Calculated properties

When a Si atom (in C3H8Si; bonded to 3 C, and to O of the surface) of the adsorbed product of the step O-SiMe3* + H → O-SiMe2(CH2)* + H2 (earlier: SiMe3(NMe2) binds at O-H and loses NMe2 as HNMe2) on (101)-oriented α-cristobalite SiO$_{2}$ with a single-silanol surface concentration of 4.9 × 10¹⁴ cm⁻² (surface coverage 0.61 nm⁻²) is calculated with PBEsol ΔSCF on r²SCAN+rVV10 geometries (remark: not checked against measurements; the product may have lower forms), the Si 2p3/2 XPS chemical shift vs. Si bonded to N and 3 C in gas-phase DMATMS is 0.75 eV. When a Si atom (in Cl2Si; bonded to 2 Cl, and to 2 Ru of the surface) of reacted Si2Cl6 (split into Cl3Si2 (on Ru) and 3 × Cl (on Al and Ru)) on pristine RuAl(110) (surface coverage 1.00 nm⁻²) is calculated with RPBE ΔSCF on r²SCAN+rVV10 geometries (remark: not checked against measurements; other products may be lower), the Si 2p3/2 core-level shift relative to Si bonded to 3 Cl and one Si in gas-phase Si$_{2}$Cl$_{6}$ after adding the work function of the adsorbate-free surface is -3.70 eV. We ran PBEsol ΔSCF on r²SCAN+rVV10 geometries on a Si atom (in Cl3Si; bonded to 3 Cl, and to O of the surface) of reacted Si2Cl6 (split into Cl2Si (on Ir and O), Cl3OSi (with O from the slab, on Ir) and Cl (on Ir)) on Ir(111), with a quarter layer of O in fcc hollows (2×2) (coverage 0.98 per nm²) (remark: not checked against measurements; other products may be lower) and found that its Si 2p3/2 core-level shift relative to Si bonded to 3 Cl and one Si in gas-phase Si$_{2}$Cl$_{6}$ after adding the work function of the adsorbate-free surface is -0.47 eV. We ran PBEsol ΔSCF on r²SCAN+rVV10 geometries on a Si atom (in SiH2; bonded to 2 H, and to O and Al of the surface) of reacted SiH2 (turned into H3OSi (with OH from the slab, on Al)) on am-Al$_{2}$O$_{3}$ with a surface OH concentration of 7.2 per nm² (surface coverage 0.90 nm⁻²) (remark: not checked against measurements; one small patch, and a learned potential made the glass; the surface is metastable, as it has a lower form; other products may be lower) and found that its ΔE$_{B}$(Si 2p3/2) relative to Si bound to 2 H in SiH$_{2}$(g) is -3.00 eV. We ran r²SCAN ΔSCF on r²SCAN+rVV10 geometries on a Si atom (bonded to O and 3 C) of intact adsorbed SiMe3(OMe) on bare Ru(0001) slab (surface coverage 0.99 nm⁻²) (remark: not checked against measurements; the hole is probably overscreened in this small cell) and found that its core-level Si 2p3/2 binding-energy shift (relative to Si bonded to O and 3 C in gaseous SiMe3(OMe), after adding the adsorbate-free surface's work function) is 0.09 eV and its final-state (screening) part of the Si 2p3/2 shift (relative to Si bonded to O and 3 C in gaseous SiMe3(OMe), after adding the adsorbate-free surface's work function) is -1.81 eV. When a Si atom (in C3H9Si; bonded to 3 C, and to N of the surface) of the adsorbed product of the step N-H* + SiMe3(NMe2) → N-SiMe3* + HNMe2 on AlN(10$\bar{1}$0) slab with each top Al terminated by a single NH$_{2}$ and each top N by a single H (surface coverage 1.08 nm⁻²) is calculated with PBEsol ΔSCF on r²SCAN+rVV10 geometries (remark: not checked against measurements; the product may have lower forms), the Si 2p3/2 XPS chemical shift vs. Si bonded to N and 3 C in gas-phase DMATMS is -1.27 eV. We ran PBEsol ΔSCF on r²SCAN+rVV10 geometries on a Si atom (in F3Si; bonded to 3 F, and to Co of the surface) of reacted SiF4 (split into F3Si (on Co) and F (on Si)) on clean Si-Co-Si trilayer-terminated CoSi$_{2}$(111) (surface coverage 0.91 nm⁻²) (remark: not checked against measurements; other products may be lower) and found that its ΔE$_{B}$(Si 2p3/2) relative to Si bound to 4 F in SiF$_{4}$(g), with the adsorbate-free work function φ added to the Fermi-referenced E$_{B}$ is -5.00 eV. We ran HSE06 ΔSCF on r²SCAN+rVV10 geometries on a Si atom (bonded to 2 Cl, and to N of the surface) of intact adsorbed SiCl2 on β-Si3N4(0001) with 6.0 NH2 and 6.0 NH per nm² (coverage 0.67 per nm²) (remark: not checked against measurements; at best metastable, as a reacted form is lower) and found that its ΔE$_{B}$(Si 2p3/2) relative to Si bound to 2 Cl in SiCl$_{2}$(g) is -4.07 eV. When a Si atom (in Cl2HSi; bonded to H and 2 Cl, and to O of the surface) of reacted SiHCl3 (split into Cl2HSi (on O) and Cl (on Mo)) on Mo(110)-(2×1)-O (θ = 1/2, 3-fold hollow sites) (surface coverage 0.89 nm⁻²) is calculated with RPBE ΔSCF on r²SCAN+rVV10 geometries (remark: not checked against measurements; other products may be lower), the Si 2p3/2 core-electron binding energy shift (ΔCEBE) relative to Si attached to H and 3 Cl in an isolated SiHCl$_{3}$ molecule, after adding the adsorbate-free slab's work function is -1.71 eV. When a Si atom (bonded to 4 H, and to 2 Ni of the surface) of intact adsorbed SiH4 on clean NiSi(010) (Pnma setting, b the shortest axis) (surface coverage 0.89 nm⁻²) is calculated with r²SCAN ΔSCF on r²SCAN+rVV10 geometries (remark: not checked against measurements; the thin slab distorts; the surface is metastable, as it has a lower form; at best metastable, as a reacted form is lower), the ΔE$_{B}$(Si 2p3/2) relative to Si bound to 4 H in SiH$_{4}$(g), with the adsorbate-free work function φ added to the Fermi-referenced E$_{B}$ is -2.22 eV, the initial-state contribution to ΔCEBE(Si 2p3/2) w.r.t. Si bonded to 4 H in an isolated SiH$_{4}$ molecule, with the work function φ of the adsorbate-free slab added is 1.06 eV and the Si 2p3/2 binding-energy shift due to final-state effects, relative to silicon bonded to 4 hydrogen atoms in gaseous SiH$_{4}$, after adding the work function of the surface without adsorbates is -3.28 eV. We ran RPBE ΔSCF on r²SCAN+rVV10 geometries on a Si atom (bonded to 3 H, and to 2 Cu of the surface; one of 2 alike) of intact adsorbed Si3H8 on bare Cu(111) slab (surface coverage 1.14 nm⁻²) (remark: not checked against measurements; partly dissociated, with a bond stretched by over 18%) and found that its Si 2p3/2 core-level shift relative to Si bonded to 3 H and one Si in gas-phase Si$_{3}$H$_{8}$ after adding the work function of the adsorbate-free surface is -1.98 eV. We ran PBEsol ΔSCF on r²SCAN+rVV10 geometries on a Si atom (in H6NSi2; bonded to 3 H and N; one of 2 alike) of reacted trisilylamine (split into SiH3 (on O) and H6NSi2 (on Hf)) on bare m-HfO$_{2}$($\bar{1}$11) surface (surface coverage 0.76 nm⁻²) (remark: not checked against measurements; other products may be lower) and found that its Si 2p3/2 binding energy shift relative to Si bonded to 3 H and N in gas-phase SiH$_{3}$(NSi$_{2}$H$_{6}$) is -1.18 eV. When a Si atom (in F3Si; bonded to 3 F, and to Si of the surface) of reacted SiF4 (split into F3Si (on Si) and F (on Si)) on bare Si(100) in the p(2×2) buckled-dimer reconstruction (surface coverage 0.85 nm⁻²) is calculated with PBEsol ΔSCF on r²SCAN+rVV10 geometries (remark: not checked against measurements; other products may be lower), the ΔE$_{B}$(Si 2p3/2) relative to Si bound to 4 F in SiF$_{4}$(g) is -3.93 eV. When a Si atom (bonded to 3 N, and to 2 Rh of the surface) of intact adsorbed SiH(NMe2)3 on bare Rh(111) slab (surface coverage 1.01 nm⁻²) is calculated with PBEsol ΔSCF on r²SCAN+rVV10 geometries (remark: not checked against measurements; partly dissociated, with a bond stretched by over 18%; at best metastable, as a reacted form is lower), the core-level Si 2p3/2 binding-energy shift (relative to Si bonded to H and 3 N in gaseous SiH(NMe2)3, after adding the adsorbate-free surface's work function) is -0.45 eV. When a Si atom (bonded to 3 H and N; Si-N 1.74 Å) of intact adsorbed trisilylamine on clean surface of InGaZnO$_{4}$ in the amorphous phase (surface coverage 0.86 nm⁻²) is calculated with r²SCAN ΔSCF on r²SCAN+rVV10 geometries (remark: not checked against measurements; one small patch, and a learned potential made the glass; at best metastable, as a reacted form is lower), the Si 2p3/2 binding energy shift relative to Si bonded to 3 H and N in gas-phase SiH$_{3}$(NSi$_{2}$H$_{6}$) is -0.17 eV, the initial-state part of the Si 2p3/2 shift (relative to Si bonded to 3 H and N in gaseous SiH3(NSi2H6)) is 1.15 eV and the final-state (screening) part of the Si 2p3/2 shift (relative to Si bonded to 3 H and N in gaseous SiH3(NSi2H6)) is -1.32 eV.